DFT results

With DFT (r2SCAN), we obtain for a germanium dangling bond with two Si back-bonds and one Ge back-bond near the SiO₂/Si₀.₂₅Ge₀.₇₅(001) interface, Si₀.₂₅Ge₀.₇₅ relaxed (1.4 Å into the Si0.25Ge0.75 from interface 1, total charge 0, reaction: Ge• + HCl → Ge-Cl + H) (remark: one path at one site in one model; the released atom ends up bonded, not free; not checked against measurements) an energy change from the isolated neutral dangling bond and gaseous HCl to the initial state of 0.57 eV, a transition-state energy relative to the isolated neutral dangling bond and gas-phase HCl of 1.46 eV and an energy change from the isolated neutral dangling bond and gaseous HCl to the final state of 0.38 eV.
Calculations on a Si3≡Si• dangling bond near the Al₂O₃/Si(001) interface (0.5 Å into the Si from interface 2, the lower (001) face of Si against Al2O3, total charge 0, reaction: among the atoms of Si• + HCl, a step that breaks O-H) with RPBE (remark: one path at one site in one model; the start was held apart, and is no minimum; the start differs between HSE06 and r2SCAN; not checked against measurements) yield an energy change from the isolated neutral dangling bond and gaseous HCl to the initial state of 0.83 eV.